Simulation summary

With r2SCAN, we obtain for LaCuOS (P4/nmm) an electron mass m* in the basal (ab) plane of 0.46 m0 and a c-axis electron effective mass of 4.1 m0.

Calculations on K₂AgUCl₈ (potassium silver uranium chloride) (P2/m) with r2SCAN+U yield an electron effective mass along [101] of 3.3 m0.

With r2SCAN+rVV10, we obtain for C₁₀H₈N₂OS₂ (P-1) an electron m* at 16° relative to [10−1] of 3.0 m0, an electron m* at 12° relative to [101] of 4.1 m0 and a m_e* at 13° from the (010) plane normal of 9.0 m0.

With r2SCAN+U, we obtain for CaAg₂NiF₆ (calcium silver nickel fluoride) (Pmmn) an electron effective mass along [010] of 0.54 m0, an electron effective mass along a of 0.56 m0 and a c-axis electron effective mass of 0.56 m0.

Calculations on BaPm₂F₈ (barium promethium fluoride) (C2/m) with r2SCAN yield an electron m* at 25° relative to [101] of 0.95 m0, an electron m* at 3° relative to [10−1] of 1.2 m0 and an electron effective mass along [010] of 1.5 m0.

With r2SCAN+rVV10, we obtain for TlNdMgCl6 (P-31c) an electron mass m* in the basal (ab) plane of 1.7 m0 and a c-axis electron effective mass of 3.5 m0.

Calculations on ludwigite B₂Ni₅O₁₀Sn with r2SCAN+U yield an electron effective mass along [010] of 0.45 m0, an electron effective mass along a of 0.52 m0 and a c-axis electron effective mass of 0.55 m0.

With r2SCAN+rVV10, we obtain for Cs2Ga2TeS3 (Cm) an electron effective mass in a direction tilted 9 degrees from the c axis of 0.53 m0, an electron effective mass along [010] of 1.2 m0 and a conduction-band effective mass 9° off the bc-plane normal of 1.4 m0.